Relaxed structures from a DFT study of the gas-phase abstraction RhH(PF3)4 + OH → Rh(PF3)4 + H2O

They can include metastable forms and fragments. Learned potentials proposed many of the starting structures.

The reactants' complex (12 F, 2 H, 1 O, 4 P and 1 Rh atoms, doublet), relaxed in ωB97X-D3(BJ):
20
pbc="F F F"
Rh -0.023 -0.259 0.078
F 0.79 -2.694 -1.944
P 1.37 -1.53 -1.09
F 2.26 -0.86 -2.178
F 2.477 -2.32 -0.333
F -0.376 -3.307 1.232
P -0.859 -1.825 1.385
F -2.398 -2.088 1.365
F -0.692 -1.693 2.931
F -2.804 0.256 -1.557
P -1.261 0.494 -1.575
F -0.982 0.048 -3.049
F -1.31 2.045 -1.829
F 2.983 0.895 0.703
P 1.453 1.134 0.936
F 1.408 2.642 0.512
F 1.489 1.357 2.479
H -1.017 0.65 0.923
O -1.419 3.501 0.967
H -1.089 3.553 0.046
